Computed values

compound; space group; case; method; remark; result
SiH2I2* dissociation to SiH2I* and I* on the Co/Si-terminated CoSi(100) surface at a preadsorbed CO coverage of 3.4 nm⁻²; -; 1.17 nm² of surface per periodic cell; harmonic transition-state theory on rev-vdW-DF2; "this method missed its lab check on clean surfaces' barriers; an adsorbed state may be short-lived"; "base-10 logarithm of the forward reaction rate constant in s⁻¹ at 200 °C 7.9; base-10 logarithm of the forward reaction rate constant in s⁻¹ at 300 °C 8.7; base-10 logarithm of the forward reaction rate constant in s⁻¹ at 400 °C 9.3"
wurtzite AlN; P63mc; Sc on Al's site next to Y on Al's site, charge -1, spin 1/2, about C1 symmetry, nucleus: Al with 4 N at 1.85 to 1.90 Å, 3.16 Å from the atom with the most spin; hybrid DFT (HSE06); the isotropic part lacks core polarization; "smallest-magnitude principal component of A(²⁷Al) 23.7 MHz; intermediate-magnitude principal value of the ²⁷Al hyperfine tensor 23.9 MHz; largest-magnitude principal component of A(²⁷Al) 26.6 MHz"
gas-phase reaction Ru(Me-amd)2(CO)2 → Ru(Me-amd)2(CO) + CO; -; Me-amd: N,N'-dimethylacetamidinato; a collision-limit estimate on PBE0-D3(BJ); not checked against measurements; "common logarithm of an upper bound on the high-pressure-limit rate constant in s⁻¹ at 200 °C -2.3; common logarithm of an upper bound on the high-pressure-limit rate constant in s⁻¹ at 300 °C 1.3"
otherwise clean GaAs(001)-β2(2×4); -; "reaction PH3(g) + Cl* → PH2* + HCl(g) (exchange with a surface group; the molecule's H atom bonds to the surface group's Cl atom, and the rest of the molecule stays on the surface) at a surface Ga atom at the trench's edge, a neighbouring As bears H, 2.55 nm² cell"; r²SCAN+rVV10; "not checked against measurements; a higher saddle may lie on the way; the barrier may be largely the molecule's release from another site"; "barrier height referenced to the adsorbed state 2.10 eV; transition state energy with respect to the isolated reactants 1.12 eV; Ea,rev (from adsorbed products) 0.40 eV"
N penetration into NiSi(010) (Ni/Si termination); -; b<a<c, 1.7 N/nm², from the preferred site on the surface down to the preferred site no deeper than 2.15 Å; rev-vdW-DF2 + harmonic transition-state theory; "not checked against measurements; a whole plane shifted sideways, so it may depend on the slab's size"; "decadic logarithm of the 200 °C rate coefficient in s⁻¹ -10.5; decadic logarithm of the 300 °C rate coefficient in s⁻¹ -6.4; decadic logarithm of the 400 °C rate coefficient in s⁻¹ -3.5"
Cl-covered Si(111) with one adatom bound to each topmost Si; -; etch step (*Si)3SiCl + H2O(g) → (*Si)2SiCl(OH) + *SiH (H2O breaking the Si-Si back bond), computational cell spanning 1.15 nm² in the surface plane; r²SCAN+rVV10; this method missed its lab check on barriers; "E_act (adsorbed reactants → TS) 2.22 eV; barrier height relative to the separated reactants 2.08 eV; reverse activation barrier 1.68 eV; ΔE‡_overall (maximum of Ej − Ei with state j after state i) 2.22 eV"
epitaxial Al0.25Ga0.75N constrained to the in-plane lattice of its GaN(0001) substrate; -; "Ga atom (bonded to 4 N at 1.88 to 2.34 Å; 2.0 Å from the defect's centre; 0.9 Å into the GaN from the interface at the N face (000-1) of GaN) at interstitial H (charge +1; 2.8 Å into the GaN from the interface at the N face (000-1) of GaN) in a stack"; PBEsol ΔSCF on HSE06 geometries; "atoms' shifts narrowly missed their lab check; one small model of the interface; the alloy is an ordered stand-in"; "Ga 2p core-level shift (CLS) from the mean binding energy inside the GaN in the absence of the defect 1.01 eV; initial-state part of ΔEB(Ga 2p) w.r.t. the mean EB of interior sites in GaN with the defect absent 1.14 eV; ΔEB(Ga 2p), final-state component, referred to the average line inside the GaN in the defect-free structure -0.13 eV"
Si-site vacancy in the interface region of SiO2 on a 4H-SiC(11-20) substrate; -; 2.3 Å inside the 4H-SiC as measured from interface 1, site with 4 bonds to C; hybrid DFT (HSE06); one site in one model; "integrated spin density in charge state -3 1 μ_B; minimum C–C distance across the vacancy (q = -3) 3.26 Å; max. Hirshfeld spin per atom (C, q = -3) 0.56 μ_B"
alpha-Al2O3; -; magnesium atom occupying an aluminum lattice site adjacent to a nitrogen atom occupying an oxygen lattice site (MgAl–NO), charge state +3, C1 symmetry; PBEsol at r²SCAN's lattice; -; mean N–O distance (defect N to 2 O neighbours) 1.362 Å
amorphous Ga-Zn-O with Ga:Zn = 5:1; -; O atom (bonded to 3 Ga and 1 Zn at 1.89 to 2.07 Å), pristine structure from quench run 3; HSE06 on r²SCAN geometries; "such values missed their lab check; a learned potential made the glass; the sign means little, as η is near 1"; ¹⁷O quadrupole coupling constant (C_Q) 2.47 MHz
gas-phase dissociative ionization e⁻ + As(NEtMe)2(OH) → As(NEtMe)(OH) + NEtMe⁺ (rearranged) + 2 e⁻; -; -; ωB97M-V//ωB97X-D3(BJ); not checked against measurements; thermochemical onset at 0 K 7.75 eV
6-layer stack of BN in Ab Ca Ab Ca Ab Bc stacking; -; anion positions in capital letters, lowest atomic plane first; r²SCAN+rVV10; not checked against measurements; "mean electrostatic potential at the atomic positions in layer 2 referenced to that in layer 1 (bottom layer counted first) -90.2 mV; interlayer electron transfer from layer 1 up to layer 2 2.99 ×10¹² cm⁻²; mean electrostatic potential at the atomic positions in layer 3 referenced to that in layer 2 (bottom layer counted first) 118.9 mV; interlayer electron transfer from layer 2 up to layer 3 -3.29 ×10¹² cm⁻²; mean electrostatic potential at the atomic positions in layer 4 referenced to that in layer 3 (bottom layer counted first) -117.4 mV; interlayer electron transfer from layer 3 up to layer 4 3.31 ×10¹² cm⁻²"